First-principles data

Formula  Symmetry  System  Theory  CBM depth below vacuum [eV]
LiSeAsS  Cm  (010) surface, 13.2 Å film  HSEsol  4.5